Relaxed structures from a DFT study of the gas-phase abstraction Ti(CH3)Cl3 + O → Ti(CH2)Cl3 + OH

They can include metastable forms and fragments. Learned potentials proposed many of the starting structures.

The reactants' complex (1 C, 3 Cl, 3 H, 1 O and 1 Ti atoms, triplet), relaxed in ωB97X-D3(BJ):
9
pbc="F F F"
Ti 0.767 -0.846 -0.157
C -1.048 1.18 0.178
H -0.505 1.522 1.064
H -1.854 0.449 0.29
H -1.021 1.797 -0.723
Cl -0.504 -1.255 -1.892
Cl 2.023 -2.592 0.132
Cl 2.117 0.869 -0.35
O 0.027 -1.125 1.458
